| crystal | space group | theory | result |
|---|---|---|---|
| K2LiCoH6 | Fm-3m | HSE06 | computed band gap 4.11 eV |
| Ca2AgBiS4 | Fmmm | r2SCAN | net magnetization 0.00 μ_B/atom |